Calculations on an atomically thin sheet of ordered W0.5Mo0.5O3 (space group Pm, monoclinic) (1 ML) with LAK (remark: doubtful) yield an ionization energy of 8.49 eV. With LDA, we obtain for the (110) surface of ordered Mg0.5Hg0.5S (space group P4/mmm, tetragonal) (t_film = 13.6 Å) a density of states N(E) averaged over approximately EF ± 0.2 eV of 0.224 states/eV per atom.